Calculated properties

MS1 run on FrKScAgCl6 [F-43m] (remark: doubtful: the cell and its end members may not have kept one structure) finished: formation energy referenced to the Fm-3m phases of Fr2ScAgCl6 and K2ScAgCl6 = 2.946 meV atom⁻¹